Simulation summary

Rb2Ni3Te4 in Fmmm | r²SCAN+rVV10 | electron effective mass along a: 0.52 m0 | electron m* (∥ c): 0.76 m0 | effective electron mass in the b direction: 1.1 m0
AgO5PPu in C2/c | r2SCAN | electron m* (∥ c): 2.3 m0
KAgF3 in Pnma | r2SCAN | effective electron mass in the b direction: 0.39 m0 | electron effective mass along a: 4.0 m0 | electron m* (∥ c): 4.4 m0
PbPtPuO6 in P-31c | r2SCAN | conduction-band effective mass parallel to the ab plane: 7.8 m0
AsCrO6Sn in P4_2nm | r²SCAN+U | conduction-band effective mass parallel to the ab plane: 0.38 m0 | electron m* (∥ c): 0.37 m0
BrCl3MnTl2 in Immm | r²SCAN+U+rVV10 | electron effective mass along a: 0.35 m0 | effective electron mass in the b direction: 0.57 m0 | electron m* (∥ c): 23 m0
BiLiSTh in P4/nmm | r2SCAN | conduction-band effective mass parallel to the ab plane: 0.31 m0
Nb-1212 (Cu2GdNbO8Sr2) in I4/mcm | r2SCAN | conduction-band effective mass parallel to the ab plane: 0.77 m0 | electron m* (∥ c): 7.0 m0
F4FeNi in Pnc2 | r²SCAN+U | electron effective mass along a: 8.5 m0 | electron m* (∥ c): 9.4 m0 | effective electron mass in the b direction: 11 m0
BrF2KO2 in Cmcm | r2SCAN | electron effective mass along a: 2.7 m0 | electron m* (∥ c): 23 m0
C4H4CuIN2S in P-1 | r²SCAN+rVV10 | electron effective mass along a direction 3° from [100]: 2.4 m0 | me* at 20° from the (010) plane normal: 13 m0 | electron m* at 7° relative to the a–b plane normal: 44 m0
BaCa(OH)2Cl2 in P3m1 | r2SCAN | conduction-band effective mass parallel to the ab plane: 0.43 m0 | electron m* (∥ c): 0.48 m0
Fr3O4Pt in I4/mmm | r2SCAN | conduction-band effective mass parallel to the ab plane: 3.1 m0 | electron m* (∥ c): 21 m0
AuO2Rb in Cmcm | r2SCAN | electron m* (∥ c): 0.64 m0 | effective electron mass in the b direction: 2.8 m0 | electron effective mass along a: 4.2 m0
LiErSe2 in R-3m | r2SCAN | conduction-band effective mass parallel to the ab plane: 0.40 m0 | electron m* (∥ c): 0.55 m0
ThNF in R-3m | r2SCAN | conduction-band effective mass parallel to the ab plane: 0.87 m0
InVO2(SeO3)2 in Pm | r2SCAN | effective electron mass in the b direction: 1.2 m0
CaNiO8Pt3 in R-3m | r²SCAN+U | conduction-band effective mass parallel to the ab plane: 1.7 m0 | electron m* (∥ c): 3.5 m0
AcBr6Sb in C2/m | r²SCAN+rVV10 | effective mass of electrons in the [10−1] direction: 0.15 m0 | effective electron mass in the b direction: 6.6 m0 | effective mass of electrons in the [101] direction: 11 m0
K2S2SeSi in C2/m | r²SCAN+rVV10 | effective electron mass in the b direction: 0.64 m0 | me* at 18° from [101]: 0.68 m0 | me* at 6° from [10−1]: 2.7 m0
C15H12N4O2 in P-1 | r²SCAN+rVV10 | electron eff. mass (16° off the (100) normal): 6.3 m0 | electron effective mass in a direction tilted 16 degrees from the c axis: 13 m0
Ruddlesden-Popper Al2La2O7Sr | r2SCAN | conduction-band effective mass parallel to the ab plane: 0.72 m0 | electron m* (∥ c): 2.3 m0
Dy3Li4Te8Tm in R-3m | r²SCAN+rVV10 | conduction-band effective mass parallel to the ab plane: 0.38 m0 | electron m* (∥ c): 0.52 m0
fergusonite LaNbO4 in C2/c | r2SCAN | electron m* (∥ c): 1.2 m0 | electron effective mass m* parallel to the reciprocal axis a*: 2.2 m0 | effective electron mass in the b direction: 2.7 m0
NiO4TiZn in P4_122 | r²SCAN+U | conduction-band effective mass parallel to the ab plane: 2.5 m0 | electron m* (∥ c): 1.6 m0
AuBaLaSeTe2 in Cmcm | r²SCAN+rVV10 | electron effective mass along a: 0.41 m0 | electron m* (∥ c): 0.83 m0 | effective electron mass in the b direction: 0.92 m0
Li8Sb2Po in Immm | r2SCAN | electron effective mass along a: 0.29 m0 | electron m* (∥ c): 0.37 m0 | effective electron mass in the b direction: 0.65 m0
MgMnSnO4 in Imma | r²SCAN+U | effective electron mass in the b direction: 0.32 m0 | electron m* (∥ c): 0.34 m0 | electron effective mass along a: 0.35 m0
Mn2O8Te3 in C2/c | r²SCAN+U | me* at 8° from [10−1]: 0.69 m0 | me* at 13° from [101]: 3.2 m0 | effective electron mass in the b direction: 4.0 m0
AlCuSe2 in P4_2/m | r²SCAN+rVV10 | conduction-band effective mass parallel to the ab plane: 0.85 m0 | electron m* (∥ c): 0.56 m0
monoclinic FeNbO4 in P2/c | r²SCAN+U | electron effective mass in a direction tilted 4 degrees from the c axis: 10 m0 | effective electron mass in the b direction: 14 m0 | electron eff. mass (4° off the (100) normal): 29 m0
Na3S6SbSc2 in C2/m | r2SCAN | me* at 12° from [101]: 1.1 m0 | effective electron mass in the b direction: 1.6 m0 | me* at 14° from [10−1]: 1.6 m0